Calculated properties

When Ga₃Ir₄Mn (I4/mmm, tetragonal) is calculated with r2SCAN meta-GGA, the average DOS within approximately ±0.4 eV of the Fermi level is 0.222 states/eV per atom, the degree of spin polarisation around E_F is 49.43 % and the maximum local spin moment is 3.950 μ_B.